Calculated properties

[r2SCAN] amorphous In-Ga-O with In:Ga = 3:1, O atom (bonded to 4 In; 3.80 Å from the defect) at an O vacancy holding one H (charge -1; as H on metal; the missing O was bonded to 4 In; nearest metals In at 1.7 Å, In at 2.3 Å, In at 2.4 Å, In at 2.7 Å and In at 3.2 Å) (remark: such values missed their lab check; a learned potential made the glass; it may ionize in a larger cell; metals trap two of the electrons, and in HSE06 such forms are almost never as stable as charge +1; the sign means little, as η is near 1): quadrupole coupling C_Q of ¹⁷O = -2.54 MHz, field-gradient asymmetry η = 0.90
[HSE06 on r2SCAN geometries] amorphous phase of In-Ga-Zn-O with 1:2:1 cation stoichiometry, O atom (bonded to 2 Ga and 1 Zn; 3.26 Å from the defect) at an O vacancy (charge +2; the missing O was bonded to 1 In and 2 Ga; nearest metals Ga at 2.0 Å, In at 2.4 Å, Ga at 3.0 Å, Ga at 3.1 Å and Ga at 3.2 Å) (remark: such values missed their lab check; a learned potential made the glass): quadrupole coupling C_Q of ¹⁷O = -4.89 MHz
[HSE06 on r2SCAN geometries] amorphous phase of In-Ga-Zn-O with 5:1:3 cation stoichiometry, O atom (bonded to 2 In and 2 Zn; 2.84 Å from the defect) at interstitial H (charge -1; as H on metal; nearest metals Zn at 1.7 Å, In at 1.9 Å, Zn at 2.6 Å, In at 3.2 Å and In at 3.3 Å) (remark: such values missed their lab check; a learned potential made the glass; usually not the lowest form at this charge; includes a lasting rearrangement of the glass): quadrupole coupling C_Q of ¹⁷O = 2.64 MHz
[HSE06 on r2SCAN geometries] amorphous In-Ga-Zn oxide (In:Ga:Zn = 1:1:4), O atom (neighbours Zn at 1.94 Å (which has 4 O), Ga at 1.99 Å (4 O), Zn at 2.09 Å (4 O), In at 2.16 Å (5 O); 2.35 Å from the defect) at an O vacancy holding one H (charge +1; as H on metal; the missing O was bonded to 2 Ga and 2 Zn; nearest metals Ga at 1.8 Å, Ga at 1.9 Å, Zn at 2.5 Å, Zn at 2.7 Å and Zn at 3.3 Å) (remark: such values missed their lab check; a learned potential made the glass; includes a lasting rearrangement of the glass): quadrupole coupling C_Q of ¹⁷O = 2.42 MHz, field-gradient asymmetry η = 0.69
[r2SCAN with semicore states] amorphous In-Zn oxide (In:Zn = 1:2), O atom (bonded to 2 In and 2 Zn at 1.98 to 2.23 Å), defect-free, quenched sample 4 (remark: such values missed their lab check; a learned potential made the glass; the sign means little, as η is near 1): quadrupole coupling C_Q of ¹⁷O = 2.34 MHz
[r2SCAN with semicore states] amorphous In-Zn-O with In:Zn = 2:1, O atom (bonded to 2 In and 2 Zn at 1.92 to 2.29 Å), quenched sample no. 8, free of defects (remark: such values missed their lab check; a learned potential made the glass): quadrupole coupling C_Q of ¹⁷O = -1.40 MHz
[r2SCAN] amorphous Ga-Zn oxide (Ga:Zn = 1:1), O atom (bonded to 3 Ga; 2.76 Å from the defect) at interstitial H (charge +1; as a hydroxyl; nearest metals Zn at 2.4 Å, Ga at 2.4 Å, Zn at 2.4 Å, Ga at 2.6 Å and Zn at 3.0 Å) (remark: such values missed their lab check; a learned potential made the glass): quadrupole coupling C_Q of ¹⁷O = 6.11 MHz, field-gradient asymmetry η = 0.33
[LAK on r2SCAN geometries] amorphous In-Ga-Zn oxide (In:Ga:Zn = 1:3:2), O atom (bonded to 3 Ga; 3.63 Å from the defect) at interstitial H (charge -1; as a hydroxyl; nearest metals Zn at 2.4 Å, Ga at 2.4 Å, In at 2.7 Å, Zn at 2.8 Å and Zn at 2.8 Å) (remark: such values missed their lab check; a learned potential made the glass; metals trap two of the electrons, and in HSE06 such forms are almost never as stable as charge +1): quadrupole coupling C_Q of ¹⁷O = 4.54 MHz
[LAK on r2SCAN geometries] amorphous In-Ga-O with In:Ga = 1:5, O atom (bonded to 1 In and 2 Ga; 2.86 Å from the defect) at an O vacancy (charge 0; the missing O was bonded to 4 Ga; nearest metals Ga at 1.5 Å, Ga at 2.0 Å, Ga at 2.3 Å, Ga at 2.4 Å and Ga at 3.3 Å) (remark: such values missed their lab check; a learned potential made the glass): quadrupole coupling C_Q of ¹⁷O = 5.68 MHz
[LAK on r2SCAN geometries] InGaZnO4 in the amorphous state, O atom (bonded to 2 Ga and 1 Zn; 3.20 Å from the defect) at an O vacancy with one H 2.1 Å away (charge -1; as H on metal; the missing O was bonded to 1 Ga and 2 Zn; the metals nearest to the vacant site are Zn at 1.4 Å, Ga at 1.6 Å, Zn at 2.8 Å, Zn at 3.4 Å and Zn at 3.6 Å) (remark: such values missed their lab check; a learned potential made the glass; metals trap two of the electrons, and in HSE06 such forms are almost never as stable as charge +1): quadrupole coupling C_Q of ¹⁷O = 4.15 MHz
[r2SCAN] amorphous In-Ga-O with In:Ga = 1:2, O atom (bonded to 1 In and 2 Ga; 2.79 Å from the defect) at an O vacancy holding one H (charge +1; as H on metal; the missing O was bonded to 3 Ga; nearest metals Ga at 1.9 Å, Ga at 1.9 Å, Ga at 2.6 Å, In at 3.2 Å and Ga at 3.3 Å) (remark: such values missed their lab check; a learned potential made the glass): quadrupole coupling C_Q of ¹⁷O = 5.44 MHz, field-gradient asymmetry η = 0.37
[r2SCAN] amorphous phase of In-Ga-Zn-O with 1:1:2 cation stoichiometry, O atom (bonded to 1 In, 1 Ga and 2 Zn; 2.92 Å from the defect) at an O vacancy (charge +2; the missing O was bonded to 4 In; nearest metals In at 2.3 Å, In at 2.4 Å, In at 2.4 Å, Zn at 2.8 Å and In at 3.3 Å) (remark: such values missed their lab check; a learned potential made the glass; includes a lasting rearrangement of the glass): quadrupole coupling C_Q of ¹⁷O = -3.29 MHz, field-gradient asymmetry η = 0.15
[HSE06 on r2SCAN geometries] amorphous In-Zn-O with In:Zn = 5:1, O atom (bonded to 2 In and 1 Zn; to 3 In and 1 Zn without the defect; 2.44 Å from the defect) at interstitial H (charge -1; as H on metal; nearest metals In at 1.9 Å, In at 2.0 Å, Zn at 2.7 Å, In at 2.9 Å and In at 3.5 Å) (remark: such values missed their lab check; a learned potential made the glass; usually not the lowest form at this charge; includes a lasting rearrangement of the glass; the sign means little, as η is near 1): quadrupole coupling C_Q of ¹⁷O = 3.17 MHz
[r2SCAN] amorphous In-Zn oxide (In:Zn = 1:5), O atom (bonded to 4 Zn; 3.18 Å from the defect) at an O vacancy holding two H (charge +2; as one H on metal and a hydroxyl; the missing O was bonded to 2 In and 2 Zn; nearest metals Zn at 1.9 Å, Zn at 1.9 Å, In at 2.6 Å, In at 2.9 Å and Zn at 3.3 Å) (remark: such values missed their lab check; a learned potential made the glass): quadrupole coupling C_Q of ¹⁷O = -1.76 MHz, field-gradient asymmetry η = 0.64
[r2SCAN] amorphous phase of In-Ga-Zn-O with 1:4:1 cation stoichiometry, O atom (bonded to 1 In, 2 Ga and 1 Zn; 2.54 Å from the defect) at interstitial H (charge -1; as H on metal; nearest metals Ga at 1.6 Å, Ga at 1.6 Å, Ga at 2.5 Å, Ga at 3.1 Å and Ga at 3.3 Å) (remark: such values missed their lab check; a learned potential made the glass; usually not the lowest form at this charge; includes a lasting rearrangement of the glass): quadrupole coupling C_Q of ¹⁷O = -2.72 MHz, field-gradient asymmetry η = 0.28
[r2SCAN] Ga2O3 in the amorphous state, O atom (bonded to 3 Ga; 2.64 Å from the defect) at interstitial H (charge -1; as H on metal; nearest metals Ga at 1.6 Å, Ga at 2.5 Å, Ga at 3.0 Å, Ga at 3.2 Å and Ga at 3.3 Å) (remark: such values missed their lab check; a learned potential made the glass; usually not the lowest form at this charge; includes a lasting rearrangement of the glass): quadrupole coupling C_Q of ¹⁷O = 5.00 MHz, field-gradient asymmetry η = 0.70
[HSE06 on r2SCAN geometries] amorphous In-Zn-O with In:Zn = 1:3, O atom (bonded to 4 Zn; 2.98 Å from the defect) at two interstitial H from a split H2 (charge 0; as one H on metal and a hydroxyl; the metals nearest to either H are Zn at 1.6 Å, Zn at 1.7 Å, Zn at 2.5 Å, Zn at 2.5 Å and In at 2.7 Å) (remark: such values missed their lab check; a learned potential made the glass; includes a lasting rearrangement of the glass): quadrupole coupling C_Q of ¹⁷O = -2.16 MHz
[LAK on r2SCAN geometries] amorphous phase of In-Ga-Zn-O with 3:2:1 cation stoichiometry, O atom (bonded to 3 Ga at 1.84 to 1.88 Å), quenched sample no. 6, free of defects (remark: such values missed their lab check; a learned potential made the glass): quadrupole coupling C_Q of ¹⁷O = 5.90 MHz
[LAK on r2SCAN geometries] amorphous phase of In-Ga-Zn-O with 2:1:2 cation stoichiometry, O atom (bonded to 1 In, 1 Ga and 2 Zn; 2.72 Å from the defect) at an O vacancy holding one H (charge -1; as H on metal; the missing O was bonded to 1 In, 1 Ga and 1 Zn; nearest metals Ga at 1.5 Å, Zn at 1.9 Å, In at 2.0 Å, Zn at 3.4 Å and Zn at 3.7 Å) (remark: such values missed their lab check; a learned potential made the glass; it may ionize in a larger cell; metals trap two of the electrons, and in HSE06 such forms are almost never as stable as charge +1): quadrupole coupling C_Q of ¹⁷O = -2.42 MHz
[r2SCAN with semicore states] amorphous Ga-Zn-O with Ga:Zn = 5:1, O atom (bonded to 2 Ga and 1 Zn at 1.83 to 1.95 Å) (the higher in coupling of 2 such), quenched sample no. 8, free of defects (remark: such values missed their lab check; a learned potential made the glass): quadrupole coupling C_Q of ¹⁷O = 5.35 MHz
[r2SCAN] amorphous In-Ga-O with In:Ga = 1:1, O atom (bonded to 4 In; 3.12 Å from the defect) at an O vacancy holding one H (charge +1; as H on metal; the missing O was bonded to 2 In and 1 Ga; nearest metals Ga at 1.7 Å, In at 2.2 Å, In at 2.3 Å, In at 3.6 Å and In at 3.7 Å) (remark: such values missed their lab check; a learned potential made the glass): quadrupole coupling C_Q of ¹⁷O = -1.82 MHz, field-gradient asymmetry η = 0.26
[LAK on r2SCAN geometries] In2O3 in the amorphous state, O atom (bonded to 4 In; 3.82 Å from the defect) at interstitial H (charge -1; as a hydroxyl; nearest metals In at 2.6 Å, In at 2.7 Å, In at 2.7 Å, In at 2.9 Å and In at 2.9 Å) (remark: such values missed their lab check; a learned potential made the glass; metals trap two of the electrons, and in HSE06 such forms are almost never as stable as charge +1; includes a lasting rearrangement of the glass): quadrupole coupling C_Q of ¹⁷O = -1.19 MHz
[r2SCAN] amorphous Ga-Zn-O with Ga:Zn = 2:1, O atom (bonded to 2 Ga and 1 Zn; 2.80 Å from the defect) at interstitial H (charge -1; as H on metal; nearest metals Ga at 1.6 Å, Ga at 2.5 Å, Ga at 2.9 Å, Ga at 3.0 Å and Ga at 3.2 Å) (remark: such values missed their lab check; a learned potential made the glass; usually not the lowest form at this charge): quadrupole coupling C_Q of ¹⁷O = 5.95 MHz, field-gradient asymmetry η = 0.49
[HSE06 on r2SCAN geometries] amorphous Ga-Zn-O with Ga:Zn = 1:5, O atom (neighbours Zn at 1.93 Å (which has 4 O), Zn at 1.98 Å (4 O), Zn at 1.99 Å (3 O), Zn at 2.23 Å (4 O); 3.94 Å from the defect) at an O vacancy (charge +2; the missing O was bonded to 4 Zn; nearest metals Zn at 2.0 Å, Zn at 2.2 Å, Zn at 2.6 Å, Zn at 2.9 Å and Zn at 3.3 Å) (remark: such values missed their lab check; a learned potential made the glass): quadrupole coupling C_Q of ¹⁷O = -2.14 MHz, field-gradient asymmetry η = 0.56
[r2SCAN] amorphous phase of In-Ga-Zn-O with 2:3:1 cation stoichiometry, O atom (bonded to 2 In and 2 Ga; 2.70 Å from the defect) at an O vacancy with one H 2.6 Å away (charge -1; as H on metal; the missing O was bonded to 3 In; the metals nearest to the vacant site are In at 1.5 Å, In at 2.0 Å, In at 2.3 Å, Ga at 3.1 Å and Zn at 3.2 Å) (remark: such values missed their lab check; a learned potential made the glass; metals trap two of the electrons, and in HSE06 such forms are almost never as stable as charge +1): quadrupole coupling C_Q of ¹⁷O = 4.32 MHz, field-gradient asymmetry η = 0.51
[HSE06 on r2SCAN geometries] amorphous phase of In-Ga-Zn-O with 5:1:6 cation stoichiometry, O atom (bonded to 2 In and 2 Zn; to 2 In and 3 Zn without the defect; 2.81 Å from the defect) at an O vacancy holding two H (charge 0; as two H on metals; the missing O was bonded to 1 In and 2 Zn; nearest metals Zn at 1.9 Å, In at 2.1 Å, Zn at 2.1 Å, Zn at 2.8 Å and Zn at 3.0 Å) (remark: such values missed their lab check; a learned potential made the glass; includes a lasting rearrangement of the glass): quadrupole coupling C_Q of ¹⁷O = 2.62 MHz
[r2SCAN] amorphous phase of In-Ga-Zn-O with 3:1:2 cation stoichiometry, O atom (bonded to 4 In; 3.18 Å from the defect) at interstitial H (charge -1; as a hydroxyl; nearest metals Zn at 2.6 Å, In at 2.8 Å, Ga at 2.8 Å, In at 2.8 Å and Zn at 2.9 Å) (remark: such values missed their lab check; a learned potential made the glass; it may ionize in a larger cell; metals trap two of the electrons, and in HSE06 such forms are almost never as stable as charge +1): quadrupole coupling C_Q of ¹⁷O = 3.45 MHz, field-gradient asymmetry η = 0.55
[r2SCAN] amorphous In-Ga-O with In:Ga = 2:1, O atom (bonded to 4 In; 3.75 Å from the defect) at two interstitial H from a split H2 (charge 0; as one H on metal and a hydroxyl; the metals nearest to either H are In at 1.7 Å, Ga at 2.5 Å, In at 2.7 Å, In at 2.8 Å and In at 3.0 Å) (remark: such values missed their lab check; a learned potential made the glass): quadrupole coupling C_Q of ¹⁷O = -2.84 MHz, field-gradient asymmetry η = 0.63
[LAK on r2SCAN geometries] amorphous In-Ga-Zn oxide (In:Ga:Zn = 10:1:1), O atom (bonded to 3 In and 1 Ga; 2.61 Å from the defect) at an O vacancy with one H 3.3 Å away (charge -1; as H on metal; the missing O was bonded to 2 Ga and 1 Zn; the metals nearest to the vacant site are Ga at 1.6 Å, In at 2.0 Å, Ga at 2.2 Å, Zn at 3.3 Å and In at 3.7 Å) (remark: such values missed their lab check; a learned potential made the glass; it may ionize in a larger cell; metals trap two of the electrons, and in HSE06 such forms are almost never as stable as charge +1; includes a lasting rearrangement of the glass): quadrupole coupling C_Q of ¹⁷O = -3.63 MHz
[LAK on r2SCAN geometries] amorphous Ga-Zn oxide (Ga:Zn = 1:2), O atom (bonded to 1 Ga and 3 Zn; 3.56 Å from the defect) at an O vacancy holding one H (charge +1; as H on metal; the missing O was bonded to 1 Ga and 3 Zn; nearest metals Ga at 1.9 Å, Zn at 2.0 Å, Zn at 2.5 Å, Zn at 2.6 Å and Zn at 3.5 Å) (remark: such values missed their lab check; a learned potential made the glass; the sign means little, as η is near 1): quadrupole coupling C_Q of ¹⁷O = 2.37 MHz
[r2SCAN with semicore states] amorphous phase of In-Ga-Zn-O with 3:1:1 cation stoichiometry, O atom (bonded to 2 In and 2 Zn at 1.99 to 2.18 Å), quenched sample no. 6, free of defects (remark: such values missed their lab check; a learned potential made the glass): quadrupole coupling C_Q of ¹⁷O = -1.94 MHz
[HSE06 on r2SCAN geometries] amorphous phase of In-Ga-Zn-O with 4:1:1 cation stoichiometry, O atom (bonded to 2 In and 1 Ga; 2.73 Å from the defect) at an O vacancy with one H 3.5 Å away (charge -1; as H on metal; the missing O was bonded to 2 In and 1 Ga; the metals nearest to the vacant site are In at 1.7 Å, In at 1.8 Å, In at 2.1 Å, In at 3.0 Å and In at 3.6 Å) (remark: such values missed their lab check; a learned potential made the glass; it may ionize in a larger cell; metals trap two of the electrons, and in HSE06 such forms are almost never as stable as charge +1): quadrupole coupling C_Q of ¹⁷O = -3.78 MHz